DFT results

rev-vdW-DF2//r²SCAN+rVV10 predicts that the reaction AlEt3 → AlEt2* + Et* (AlEt3 = triethylaluminium) at a full inhibitor layer of butanethiol (bound by BuSH → C4H9S* + ½ H2; 6.1 per nm²) on clean (110) surface of tungsten (1.48 nm² cell) (remark: not checked against measurements; from a constrained structure, not a true saddle) has a TS energy relative to separated reactants of 4.63 eV, an activation barrier from the adsorbed state of 5.09 eV and a ΔE‡ shift of the TS level by the inhibitor (inhibited − uninhibited, best site on each) of 6.89 eV.
r²SCAN+rVV10 predicts that the reaction Ru(dmpd)* + H2 → RuH* + Hdmpd on amorphous Si3N4 with 4.3 NH2 and 4.3 NH per nm², carrying the product of N-H* + Ru(dmpd)2 → N-Ru(dmpd)* + Hdmpd (1.16 nm² cell) (remark: one patch of a glass that a learned potential made; the precursor's own reaction is doubtful; the saddle covers only part of the step; the slab has a lower form) has a Bader charge of the reacting Ru atom at the transition state of 0.83 e.